α-cristobalite SiO₂(101) with a single-silanol density of 4.9 nm⁻², gain peak (mostly the O-H stretch of hydrogen-bonded OH bonded to Si; the lower in wavenumber of 2 such) in the infrared difference spectrum (after less before, reacting groups only, field normal to the surface, 20 cm-1 line width) of the step O-SiMe3* + Sn(NMe2)4 → O-Sn(NMe2)3* + SiMe3(NMe2) (earlier: SiMe3(NMe2) binds at O-H and loses NMe2 as HNMe2), in-plane cell area of 1.6 nm² by r2SCAN+rVV10 (remark: not checked against measurements; the product may have lower forms) => IR intensity gained per cell (single-line equivalent at equal height) 690 km/mol
Si(100)-(2×1) with 0.5 ML NH₂ and 0.5 ML H (one of each on every dimer, NH₂ all on one side of the row), gain peak (mostly the antisymmetric N-H stretch of NH2 bonded to Si) in the infrared difference spectrum (after less before, reacting groups only, field normal to the surface, 20 cm-1 line width) of the step N-H* + HfCl4 → N-HfCl3* + HCl, in-plane cell area of 1.2 nm² by r2SCAN+rVV10 (remark: not checked against measurements; the product may have lower forms) => IR intensity gained per cell (single-line equivalent at equal height) 2.0 km/mol
bare Ru(0001), gain peak (mostly the antisymmetric deformation of CH3 bonded to N; the 3rd highest in wavenumber of 3 such) in the infrared difference spectrum (after less before, reacting groups only, field normal to the surface, 20 cm-1 line width) of the step Hf(NMe2)4 → Hf(NMe2)3* + NMe2*, 1.0 nm² cell by r2SCAN+rVV10 (remark: not checked against measurements; the product may have lower forms) => IR intensity gained per cell (single-line equivalent at equal height) 1.6 km/mol
β-phase Si₃N₄ (0001) surface with areal densities of 6.0 NH₂/nm² and 6.0 NH/nm², gain peak (mostly the symmetric C-H stretch of CH3 bonded to N) in the infrared difference spectrum (after less before, reacting groups only, field normal to the surface, 20 cm-1 line width) of the step N-H* + Mo(NtBu)2(NMe2)2 → N-Mo(NtBu)2(NMe2)* + HNMe2, in-plane cell area of 1.5 nm² by r2SCAN+rVV10 (remark: not checked against measurements; the product may have lower forms) => IR intensity gained per cell (single-line equivalent at equal height) 50 km/mol
hydroxylated monoclinic HfO₂(1̄11) slab carrying 2.3 bridging and 2.3 terminal OH groups per square nanometer, gain peak (mostly the O-H stretch of hydrogen-bonded OH bonded to two Hf; the 2nd highest in wavenumber of 3 such) in the infrared difference spectrum (after less before, reacting groups only, field normal to the surface, 20 cm-1 line width) of the step O-H* + TiCl4 → O-TiCl3* + HCl, in-plane cell area of 1.3 nm² by r2SCAN+rVV10 (remark: not checked against measurements; the product may have lower forms) => IR intensity gained per cell (single-line equivalent at equal height) 17 km/mol
clean Rh(111), gain peak (mostly the symmetric C-H stretch of CH3 bonded to Al) in the infrared difference spectrum (after less before, reacting groups only, field normal to the surface, 20 cm-1 line width) of the step AlMe3 → AlMe2* + Me*, in-plane cell area of 1.0 nm² by r2SCAN+rVV10 (remark: not checked against measurements; the product may have lower forms) => IR intensity gained per cell (single-line equivalent at equal height) 7.2 km/mol
amorphous InGaZnO₄ surface with 6.9 OH groups per nm², gain peak (mostly the antisymmetric Si-H stretch of SiH2 bonded to two O) in the infrared difference spectrum (after less before, reacting groups only, field normal to the surface, 20 cm-1 line width) of the step O-SiH2(NEt2)* + H2O → O-SiH2(OH)* + HNEt2 (earlier: SiH2(NEt2)2 binds at O-H and loses NEt2 as HNEt2), in-plane cell area of 1.2 nm² by r2SCAN+rVV10 (remark: not checked against measurements; one small patch, and a learned potential made the glass; the product may have lower forms) => IR intensity gained per cell (single-line equivalent at equal height) 50 km/mol
clean Ir(111), gain peak (mostly the Ge-H stretch of GeH3 bonded to Ir) in the infrared difference spectrum (after less before, reacting groups only, field normal to the surface, 20 cm-1 line width) of the step GeH4 → GeH3* + H*, in-plane cell area of 1.0 nm² by r2SCAN+rVV10 (remark: not checked against measurements; the product may have lower forms) => IR intensity gained per cell (single-line equivalent at equal height) 18 km/mol
clean Mo(110), gain peak (mostly the scissor of NH2 bonded to two Mo) in the infrared difference spectrum (after less before, reacting groups only, field normal to the surface, 20 cm-1 line width) of the step N2H4 → NH2* + NH2* (N2H4 dissociates at its N-N bond), in-plane cell area of 1.1 nm² by r2SCAN+rVV10 (remark: not checked against measurements; the product may have lower forms) => IR intensity gained per cell (single-line equivalent at equal height) 54 km/mol
(111) face of germanium with one hydrogen atom chemisorbed on each outermost atom, gain peak (mostly the rock of CH3 bonded to N; the lower in wavenumber of 2 such) in the infrared difference spectrum (after less before, reacting groups only, field normal to the surface, 20 cm-1 line width) of the step Ge-H* + Hf(NMe2)4 → Ge-Hf(NMe2)3* + HNMe2, in-plane cell area of 1.2 nm² by r2SCAN+rVV10 (remark: not checked against measurements; the product may have lower forms) => IR intensity gained per cell (single-line equivalent at equal height) 4.6 km/mol